We ran DFT (PBE) on ordered Mg₀.₅Cd₀.₅ [P3m1] (+4.5% (0001) biaxial strain, out-of-plane dimension fixed) (remark: doubtful: the k-mesh, or the interpolation on it, may be too coarse) and found that its density of states within about 0.2 eV of the Fermi level is 0.445 states/eV per atom.
We ran DFT (LDA) on NbWTe4 [P-6m2] (-1% uniaxial strain along [1-100]) and found that its density of states within about 0.2 eV of the Fermi level is 0.592 states/eV per atom.
When IrRuSi₄ [R3̄m] is calculated with revPBE (remark: doubtful: it relaxed to a cell whose proportions differ from the given one's by over 8%), the density of states within about 0.2 eV of the Fermi level is 0.420 states/eV per atom.
When hexagonal close-packed platinum is calculated with PW91, the density of states within about 0.2 eV of the Fermi level is 1.925 states/eV per atom and the mean Fermi velocity is 3.661 10⁵ m/s.
When niobium dioxide (NbO₂) [P4₂/mnm] (in the unit cell of VO₂) is calculated with WC, the density of states within about 0.2 eV of the Fermi level is 0.502 states/eV per atom.
When L12 scandium trialuminide (+1.5% (001) biaxial strain) is calculated with DFT (LDA), the density of states within about 0.2 eV of the Fermi level is 0.317 states/eV per atom, the mean Fermi velocity is 7.353 10⁵ m/s, the energy relative to the unstrained cell is 4.741 meV/atom and the mean in-plane stress, positive in tension is 3.006 GPa.
We ran DFT (PBE) on HfNiAl2 [I4/mmm] (at 4.5 GPa) and found that its density of states within about 0.2 eV of the Fermi level is 0.627 states/eV per atom.
We ran GFN1-xTB (tight binding) on NbMoSe₄ [P6̄m2] (+1.6% (0001) biaxial strain) and found that its density of states within about 0.2 eV of the Fermi level is 0.831 states/eV per atom, its energy relative to the unstrained cell is 4.289 meV/atom and its mean in-plane stress, positive in tension is 2.108 GPa.
We ran DFT (PBEsol) on Co₄CdO₅ [Cm] (remark: doubtful) and found that its density of states within about 0.2 eV of the Fermi level is 0.870 states/eV per atom and its spin polarisation near the Fermi level is -35.94 %.
When Cu₃Ga [Pm3̄m] is calculated with DFT (PBE), the density of states within about 0.2 eV of the Fermi level is 0.302 states/eV per atom and the mean Fermi velocity is 10.70 10⁵ m/s.
We ran TPSS on δ-WN [P-6m2] and found that its density of states within about 0.2 eV of the Fermi level is 0.496 states/eV per atom and its mean Fermi velocity is 7.284 10⁵ m/s.
We ran DFT (r2SCAN) on Ga₄NPAs₂ [P4̄2m] (at 2 GPa) (remark: doubtful) and found that its density of states within about 0.2 eV of the Fermi level is 0.032 states/eV per atom.